Calculated properties

compound; symmetry; functional; result
La2RhAuC; P4/mmm; r²SCAN; "average net Bader charge per La atom 1.60 e; average net Bader charge per Rh atom -0.53 e; average net Bader charge per Au atom -1.34 e; average net Bader charge per C atom -1.34 e"
Rb4SrU3S12; Im-3m; r2SCAN+rVV10; "average net Bader charge per Rb atom 0.85 e; average net Bader charge per Sr atom 1.50 e; average net Bader charge per U atom 2.18 e; average net Bader charge per S atom -0.95 e"
Ba3Si4; Immm; r²SCAN; "average net Bader charge per Ba atom 1.09 e; average net Bader charge per Si atom -0.82 e"
CaFe2O4-type BaDy2S4; -; r2SCAN+rVV10; "average net Bader charge per Ba atom 1.48 e; average net Bader charge per Dy atom 1.97 e; average net Bader charge per S atom -1.36 e"
Hf2Mn; C2/m; r²SCAN; "average net Bader charge per Hf atom 0.56 e; average net Bader charge per Mn atom -1.12 e"
RaN; C2/m; r2SCAN+rVV10; "average net Bader charge per Ra atom 1.27 e; average net Bader charge per N atom -1.27 e"
Li7VAs4; C2/c; r²SCAN; "average net Bader charge per Li atom 0.86 e; average net Bader charge per V atom 1.24 e; average net Bader charge per As atom -1.82 e"
Y5Al2Bi; I4/mcm; r²SCAN; "average net Bader charge per Y atom 1.26 e; average net Bader charge per Al atom -2.13 e; average net Bader charge per Bi atom -2.01 e"
Sc2Mg3Al2; Cmmm; r²SCAN; "average net Bader charge per Sc atom 1.22 e; average net Bader charge per Mg atom 0.15 e; average net Bader charge per Al atom -1.43 e"
SrAuTeO6; C2; r²SCAN; "average net Bader charge per Sr atom 1.72 e; average net Bader charge per Au atom 1.46 e; average net Bader charge per Te atom 3.38 e; average net Bader charge per O atom -1.09 e"
Ba3Ga3Ge2; Cmcm; r²SCAN; "average net Bader charge per Ba atom 1.18 e; average net Bader charge per Ga atom -0.47 e; average net Bader charge per Ge atom -1.07 e"
indium monosulfide; Pnnm; r²SCAN; "average net Bader charge per In atom 0.97 e; average net Bader charge per S atom -0.97 e"
Y3NiZn3; Imm2; r²SCAN; "average net Bader charge per Y atom 1.53 e; average net Bader charge per Ni atom -1.17 e; average net Bader charge per Zn atom -1.14 e"
C18H48Si4Sn; R3; r2SCAN+rVV10; "average net Bader charge per Sn atom -0.05 e; average net Bader charge per Si atom 2.17 e; average net Bader charge per C atom -0.50 e; average net Bader charge per H atom 0.01 e"
CsAgGeF6; P312; r²SCAN; "average net Bader charge per Cs atom 0.96 e; average net Bader charge per Ag atom 0.80 e; average net Bader charge per Ge atom 2.79 e; average net Bader charge per F atom -0.76 e"
CuSn2; Pnma; r²SCAN; "average net Bader charge per Cu atom -0.29 e; average net Bader charge per Sn atom 0.14 e"
CsNa2CuO2; Pnnm; r²SCAN; "average net Bader charge per Cs atom 0.73 e; average net Bader charge per Na atom 0.85 e; average net Bader charge per Cu atom 0.32 e; average net Bader charge per O atom -1.37 e"
BaAgZnGa2; I-4m2; r²SCAN; "average net Bader charge per Ba atom 1.24 e; average net Bader charge per Ag atom -0.48 e; average net Bader charge per Zn atom -0.14 e; average net Bader charge per Ga atom -0.31 e"
La2Mg4RuCu; Amm2; r²SCAN; "average net Bader charge per La atom 1.03 e; average net Bader charge per Mg atom 0.96 e; average net Bader charge per Ru atom -3.37 e; average net Bader charge per Cu atom -2.53 e"
Ca4SiP4; P42/nmc; r²SCAN; "average net Bader charge per Ca atom 1.45 e; average net Bader charge per Si atom 1.84 e; average net Bader charge per P atom -1.91 e"
Mg2Al; C2/m; r²SCAN; "average net Bader charge per Mg atom 0.80 e; average net Bader charge per Al atom -1.60 e"
ZrNiZn2; F-43m; r²SCAN; "average net Bader charge per Zr atom 1.41 e; average net Bader charge per Ni atom -0.89 e; average net Bader charge per Zn atom -0.26 e"
Na(NH3)2NH2; C2221; r2SCAN+rVV10; "average net Bader charge per Na atom 0.88 e; average net Bader charge per N atom -1.26 e; average net Bader charge per H atom 0.36 e"
Co4AuAl5; P4/mmm; r²SCAN; "average net Bader charge per Co atom -2.09 e; average net Bader charge per Au atom -1.34 e; average net Bader charge per Al atom 1.94 e"
olivine-type LiInGeO4; -; r²SCAN; "average net Bader charge per Li atom 0.91 e; average net Bader charge per In atom 2.02 e; average net Bader charge per Ge atom 2.40 e; average net Bader charge per O atom -1.33 e"
Ag8Ga2Sn; Imm2; r²SCAN; "average net Bader charge per Ag atom -0.10 e; average net Bader charge per Ga atom 0.28 e; average net Bader charge per Sn atom 0.26 e"
La5GaSe8; I-4; r2SCAN+rVV10; "average net Bader charge per La atom 1.82 e; average net Bader charge per Ga atom 0.54 e; average net Bader charge per Se atom -1.21 e"
CeCo9Ge4; I4/mcm; r²SCAN; "average net Bader charge per Ce atom 1.59 e; average net Bader charge per Co atom -0.07 e; average net Bader charge per Ge atom -0.24 e"
K2Li2SnTe4; Fmm2; r2SCAN+rVV10; "average net Bader charge per K atom 0.80 e; average net Bader charge per Li atom 0.87 e; average net Bader charge per Sn atom 0.79 e; average net Bader charge per Te atom -1.03 e"
Li2CdPb; F-43m; r²SCAN; "average net Bader charge per Li atom 0.87 e; average net Bader charge per Cd atom -0.45 e; average net Bader charge per Pb atom -1.29 e"
BeMoN2; P63mc; r²SCAN; "average net Bader charge per Be atom 1.72 e; average net Bader charge per Mo atom 1.66 e; average net Bader charge per N atom -1.69 e"
Li4Co3V(PO4)4; Pm; r2SCAN+U; "average net Bader charge per Li atom 0.91 e; average net Bader charge per Co atom 1.47 e; average net Bader charge per V atom 1.58 e; average net Bader charge per P atom 3.86 e; average net Bader charge per O atom -1.57 e"